{"formula": "TaMoO4", "sg": "Cmmm", "case": "(100) surface, 6.9 Å film", "xc": "HISS", "electron work function [eV]": 4.14}